The (110) surface of Mn5GeSi2 (space group Cmcm, #63) was studied in r2SCAN, where its work function Φ equals 4.78 eV. Pt8Cu3Ag5 (space group R-3m, #166) was studied in r2SCAN+rVV10, where its shear modulus of elasticity equals 68 GPa and its elastic modulus equals 183 GPa.